{"compound": "LaPt", "system": "(110)-oriented film, thickness t ≈ 13 Å", "method": "HISS", "average DOS within approximately ±0.2 eV of the Fermi level [states/eV per atom]": 0.477}
{"compound": "Zr2Si", "space_group": "P-62m", "system": "(10-10) surface, 19.0 Å film", "method": "DFT (r2SCAN)", "average DOS within approximately ±0.2 eV of the Fermi level [states/eV per atom]": 0.748}
{"compound": "MoPd3", "space_group": "R-3m", "system": "(11-20) surface, 11.0 Å film", "method": "r²SCAN+rVV10+SOC", "average DOS within approximately ±0.2 eV of the Fermi level [states/eV per atom]": 0.923}
{"compound": "Ge4Hf4Ni", "space_group": "C2/m", "method": "DFT (PBEsol)", "average DOS within approximately ±0.2 eV of the Fermi level [states/eV per atom]": 0.496, "Voigt–Reuss–Hill shear modulus [GPa]": 85.42, "polycrystalline Young's modulus (Hill) [GPa]": 216.0, "νH": 0.265, "polycrystalline P-wave velocity [km s⁻¹]": 4.787, "transverse wave speed cT in a polycrystalline solid [km s⁻¹]": 2.709}
{"compound": "AuCu8", "system": "(101)-oriented film, thickness ≈ 10 Å, indexed as {311} in the underlying cubic cell", "method": "hybrid DFT (HSE06)", "average DOS within approximately ±0.2 eV of the Fermi level [states/eV per atom]": 0.252}
{"compound": "Ta2Mo5", "space_group": "I4/mmm", "system": "(001) surface, 11.1 Å film", "method": "DFT (r2SCAN)", "average DOS within approximately ±0.2 eV of the Fermi level [states/eV per atom]": 1.369}
{"compound": "BaY4In5", "space_group": "P4/mmm", "system": "(110) surface, 8.0 Å film", "method": "hybrid DFT (HSE06)", "average DOS within approximately ±0.2 eV of the Fermi level [states/eV per atom]": 0.654}
{"compound": "Sc4AgZn2Al", "space_group": "R-3m", "system": "(10-10) surface, 6.8 Å film", "method": "N12", "average DOS within approximately ±0.2 eV of the Fermi level [states/eV per atom]": 1.155}